Calculated properties

an O vacancy with 2 N in place of 2 O beside it near the interface of amorphous Al2O3 on amorphous InGaZnO4, 0.4 Å into the amorphous Al2O3 from interface 2; HSE06 hybrid DFT (remark: one site in one model; the defect moves or rebonds away from this site); net magnetic moment (spin only) in charge state +2 0.00 μB
SiO2:N on Si(001), Si dangling bond (backed by three Si, a centre of the Pb family) near the interface, 1.0 Å into the Si from interface 1; HSE06 hybrid DFT (remark: one site in one model); net magnetic moment (spin only) in charge state 0 1 μB; shortest bond distance from the Si atom, to a neighboring Si, charge state 0 2.302 Å; intrinsic atomic orbital (IAO) partial charge of Si in charge state 0 -0.12 e; Hirshfeld spin population of the most spin-polarized atom, Si, charge state 0 0.60 μB
O vacancy near the SiO2/4H-SiC(1-100) interface, 4.6 Å into the amorphous SiO2 from interface 2, at a site bonded to 2 Si; HSE06 hybrid DFT (remark: one site in one model); net magnetic moment (spin only) in charge state +1 1 μB; d(Si–Si), shortest across the vacancy in the +1 charge state 5.97 Å; Hirshfeld spin population of the most spin-polarized atom, Si, charge state +1 0.69 μB
freestanding monolayer h-BN with Ti substituted at the B site; HSE06 hybrid DFT (remark: such sites, shapes and spins missed their lab check); overall spin moment when the charge is -1 2 μB; shortest Ti–N interatomic distance at charge -1 1.95 Å; Ti Bader charge, charge state -1 1.16 e
interstitial H near the interface of amorphous SiO2 on amorphous InGaZnO4 (model 2), 0.4 Å into the amorphous SiO2 from interface 2, bonded to 1 O at charge +1, bonded to 1 Zn at charge -1; HSE06 hybrid DFT (remark: one site in one model; the H stays a proton, with its electrons on the stack's own atoms); net magnetic moment (spin only) in charge state 0 1 μB; nearest-neighbor distance of the H atom, to O, charge state 0 0.989 Å; intrinsic atomic orbital (IAO) partial charge of H in charge state 0 0.31 e; Hirshfeld spin population of the most spin-polarized atom, Zn, charge state 0 0.50 μB
Cu_W in free-standing monolayer 2H-WSe2; HSE06 hybrid DFT (remark: the spin is unsure; such sites, shapes and spins missed their lab check); overall spin moment when the charge is +1 4 μB; overall spin moment when the charge is -2 3 μB
Cd_Ga in free-standing monolayer GaSe; HSE06 hybrid DFT (remark: such sites, shapes and spins missed their lab check); overall spin moment when the charge is -1 0.0 μB; shortest Cd–Ga interatomic distance at charge -1 2.56 Å; Cd Bader charge, charge state -1 0.52 e
a-Al2O3/a-InGa3Zn2O8 interface with a nearby oxygen vacancy, 0.3 Å into the amorphous InGa3Zn2O8 from interface 1, at a site bonded to 1 Al + 1 Ga + 1 Zn; HSE06 hybrid DFT (remark: one site in one model); net magnetic moment (spin only) in charge state 0 0.00 μB; minimum cross-vacancy Ga-Zn distance, q = 0 2.39 Å
an adatom of B on free-standing monolayer 2H-WS2; HSE06 hybrid DFT (remark: the same atoms are lower as another defect; such sites, shapes and spins missed their lab check); overall spin moment when the charge is +2 1 μB; shortest B–S interatomic distance at charge +2 1.87 Å; h_B above the outer atomic plane (q = +2) 0.51 Å; B Bader charge, charge state +2 1.15 e; overall spin moment when the charge is +1 0.0 μB; shortest B–S interatomic distance at charge +1 1.86 Å
lone N atom on a substrate-free pristine SiO2 bilayer with a hexagonal lattice, at its deepest site; HSE06-D3(BJ) on r2SCAN+rVV10 geometries (remark: a lower state that displaces an atom of the sheet isn't counted); net spin moment 3 μB; calculated E_LUMO − E_HOMO at Γ (84 sheet atoms per periodic cell) 5.13 eV
Ir_Mo in free-standing monolayer 2H-MoSe2; HSE06 hybrid DFT (remark: such sites, shapes and spins missed their lab check); overall spin moment when the charge is +2 1 μB; shortest Ir–Se interatomic distance at charge +2 2.45 Å; Ir Bader charge, charge state +2 -0.04 e; overall spin moment when the charge is +1 0.0 μB; shortest Ir–Se interatomic distance at charge +1 2.43 Å; Ir Bader charge, charge state +1 -0.03 e
defect complex of an oxygen vacancy and an added nitrogen atom near the a-HfO2/a-InGaZn4O7 heterointerface, 2.7 Å into the amorphous InGaZn4O7 from interface 1; HSE06 hybrid DFT (remark: one site in one model); net magnetic moment (spin only) in charge state +1 0.00 μB; nearest-neighbor distance of the N atom, to O, charge state +1 1.495 Å; intrinsic atomic orbital (IAO) partial charge of N in charge state +1 -0.87 e